DFT results

GaAl2N3 in #8, Cm chemical order, 39% hetero-pairs by r²SCAN (remark: doubtful: it includes the strain energy of another functional's geometry) → energy relative to the Cm ordering with 44% unlike pairs 0.819 meV/atom
InGa2Sb3 in #8 by HSE (remark: doubtful: it includes the strain energy of another functional's geometry) → energy relative to the Cm ordering with 44% unlike pairs 1.560 meV/atom
MgZn2O3 in #8, Cm chemical order, 39% hetero-pairs by rVV10 (remark: doubtful: it includes the strain energy of another functional's geometry) → energy relative to the Cm ordering with 44% unlike pairs 0.672 meV/atom